| crystal | space group | case | theory | remark | lowest optical phonon at the zone centre (negative if imaginary) [cm⁻¹] |
|---|---|---|---|---|---|
| tetragonal ZrTiN2 | P4/mmm, No. 123 | 1.5 GPa | GGA-PBE | - | 217.9 |
| cubic Al4SbAs3 | P-43m, No. 215 | (001) plane strained biaxially by -0.75% | GGA-PBEsol | - | 76.60 |
| beta-CuCl | - | - | PET-OMat-S+D3(BJ) (machine-learned potential) | - | 27.01 |
| rhombohedral Li4CoZnIn2 | R3m, No. 160 | - | MACE-MPA-0 (machine-learned potential) | - | 68.31 |
| cubic perovskite YAlO3 | Pm-3m | at 2.5 GPa | GGA-PBEsol | doubtful | -87.13 |
| Sn3SeTe2 | P-3m1 | - | GGA-PBEsol | - | 30.38 |
| alpha-NiS | - | (0001) plane strained biaxially by -1.2% | DFT-LDA | - | 115.7 |
| Na6AsBi | P-6m2 | - | PET-MAD-S 1.6 (machine-learned potential) | - | 41.68 |